First-principles data

At the r2SCAN-D4//ωB97X-D3(BJ) level, the gas-phase dissociative ionization e⁻ + HfF4(thf) → HfF4 + THF⁺ + 2 e⁻ (thf: tetrahydrofuran) (remark: not checked against measurements) shows a thermodynamic threshold (T = 0 K) of 9.94 eV.
According to rev-vdW-DF2//r2SCAN+rVV10, the reaction HfCp(NMe2)3 → Hf(C5H5)(NMe2)2* + NMe2* (HfCp(NMe2)3 = (cyclopentadienyl)tris(dimethylamido)hafnium) on pristine TiN(100) (cell footprint 1.16 nm²) (remark: not checked against measurements) has a reaction energy from the separated reactants to the adsorbed products, with the surface annealed of -1.86 eV.
At the HSE06 hybrid DFT level, Mnᵢ in 2H-WSe₂ (remark: a lower state may be missing; this method missed its lab check on levels) shows a zero-phonon line for hole capture in charge state +1 of 1.01 eV, a Franck–Condon relaxation energy on hole trapping by the +1 charge state of 0.02 eV, an emission peak energy for radiative hole capture in charge state +1 of 1.00 eV and an emission linewidth at room temperature for hole capture by the +1 charge state of 0.07 eV.
According to PBEsol on rescaled r2SCAN geometries, the Ta-N pair (Ta on Cu's site and interstitial N) in Cu in Fm-3m (108-site supercell) (remark: not checked against measurements; only an order of magnitude, with no vibrational entropy) has a log₁₀ K_pair at 100 °C (dilute-limit equilibrium ratio of pair concentration to the product of isolated-solute concentrations, all per host atom) of 18.2 and a log₁₀ K_pair at 400 °C (dilute-limit equilibrium ratio of pair concentration to the product of isolated-solute concentrations, all per host atom) of 10.4.
At the r2SCAN ΔSCF level, a Hf atom (bonded to 6 O at 2.06 to 2.33 Å and 1 N at 2.44 Å; 3.4 Å from the defect's centre; 3.4 Å into the amorphous HfO2 from the electrode's outer plane) at C on O's site (in the electrode's outer plane) in a stack of amorphous HfO₂ sandwiched between TiN(001) electrodes with 5.2 additional O atoms/nm² (remark: atoms' shifts narrowly missed their lab check; one small model of the interface; the stack has a lower, rebuilt form; includes a wider rearrangement of the stack; atoms move off their sites; the shift's zero is unsure by a few tenths of an eV; the frozen core made Hf's shifts 21% too large in test molecules) shows a Hf 4f CLS vs. the mean BE 3–5.5 Å from the metal in defect-free a-HfO₂ of 0.51 eV.
According to (RPA+rSE)@PBEsol//r2SCAN+rVV10, the reaction HF(g) → HF(surface, split or whole) on β-Si₃N₄(0001) with 6.0 × 10¹⁴ F/cm² and 6.0 × 10¹⁴ NH/cm², after taking up 1.3 × 10¹⁴ HF/cm² (simulation cell with a 1.50 nm² cross-section parallel to the surface) (remark: not checked against measurements; a rebuilt layer, which a real surface needn't reach) has an average reaction energy from zero to this coverage of -0.92 eV.
According to HSE06 hybrid DFT, interstitial carbon near the 4H-SiC(112̄0)/SiO₂ interface (at a depth of 2.2 Å in amorphous SiO₂ from interface 1, first shell of 1 O + 1 Si for defect charge +2 and 1 O + 2 Si for -2) (remark: one site in one model; one charge is only metastable; includes a wider rearrangement of the stack; not converged with the cell's size; this method missed its lab check) has a vertical (-2 → -1) level relative to the valence band maximum of 4H-SiC of 3.44 eV, an E(q = -1, geometry of q = -2) − E(q = -1, relaxed geometry) of 0.84 eV and a mass-weighted displacement ΔQ between charge states -1 and -2 of 2.8 amu^½ Å.
At the TASK level, oxygen-vacancy–nitrogen complex near the interface of an amorphous HfO₂ film on amorphous In₃GaZn₂O₈ (at a depth of 0.5 Å in amorphous In₃GaZn₂O₈ from interface 1) (remark: one site in one model; the glass itself may hold the carrier; includes a wider rearrangement of the stack; the same calculation in HSE06 missed its lab check) shows an ε(+3/0) − E_VBM, a-In₃GaZn₂O₈ of 0.74 eV and an ε(0/-1) − E_VBM, a-In₃GaZn₂O₈ of 0.91 eV.
At the rev-vdW-DF2 level, the loss of one H atom from adsorbed Si₂H₆ to the Ru(0001) surface, leaving SiH₃SiH₂* and H*, at an oxygen precoverage of 5.9 atoms per nm² (1.02 nm² of surface per periodic cell) (remark: not checked against measurements; an adsorbate has partly split; it may split as it lands) shows an energy change of the surface reaction, each species adsorbed on its own of 0.00 eV.
According to r2SCAN on r2SCAN+rVV10 geometries, one H2 molecule in a-BN (sp²) (most stable site in a single supercell, center 2.99 Å from the nearest unperturbed host atom, shortest guest–host distance d(H–N) = 2.99 Å) (remark: not checked against measurements; the glass is a bond-switching model; for the intact gas, which may also react with the glass) has an incorporation energy E_inc (free-gas reference, negative means bound) of -0.07 eV.
According to PBE0-D3(BJ), the gas-phase reaction Bi(OEt)3 + NH3 → Bi(NH2)(OEt)2 + EtOH has a size of the imaginary frequency along the reaction coordinate at the transition state of 868 cm-1, an internuclear distance of the partially broken N-H bond in the activated complex of 1.201 Å, an internuclear distance of the partially broken Bi-O bond in the activated complex of 2.391 Å, a transition-state O-H bond length (bond being formed) of 1.291 Å and a transition-state Bi-N bond length (bond being formed) of 2.268 Å.
At the r2SCAN+rVV10//rev-vdW-DF2 level, the transfer of one iodine atom from SiI₃N(C(CH₃)(NCH₃))(CH₃)* to the Si-terminated (011) face of RhSi (MnP structure, b < a < c) to leave SiI₂N(C(CH₃)(NCH₃))(CH₃)* (remark: the same calculation in rev-vdW-DF2 missed its lab check; a lower, chelated state may have been missed) shows an activation energy (Ea) relative to the adsorbed reactant state of 0.06 eV.